ZrPt12Sn3 (space group P4/mmm) was studied in DFT-r2SCAN (remark: metallic, and in good metals electrons carry most of the heat), where its ratio of bulk to shear moduli (K/G) equals 3.15, its longitudinal wave velocity equals 4.24 km s⁻¹, its speed of sound (transverse waves) equals 2.00 km s⁻¹, its average speed of sound equals 2.25 km s⁻¹, its Debye temperature equals 265 K and its minimum phonon thermal conductivity equals 0.71 W/(m K). YCo3P2 (space group No. 59) was studied in DFT-r2SCAN (remark: metallic, and in good metals electrons carry most of the heat), where its ratio of bulk to shear moduli (K/G) equals 1.73, its longitudinal wave velocity equals 6.80 km s⁻¹, its speed of sound (transverse waves) equals 3.89 km s⁻¹, its average speed of sound equals 4.32 km s⁻¹, its Debye temperature equals 547 K and its minimum phonon thermal conductivity equals 1.5 W/(m K).